| Compound | Method | Remark | Result |
|---|---|---|---|
| the reaction BHCl2* → BCl2* + H* on Mo(110) | rev-vdW-DF2 | this method missed its lab check | activation barrier from the adsorbed reactant 0.47 eV; energy of the transition state relative to the gas-phase reactant -1.93 eV |
| PF₂* → PF* + F* on Rh(111) | RPBE//rev-vdW-DF2 | - | activation barrier from the adsorbed reactant 0.91 eV |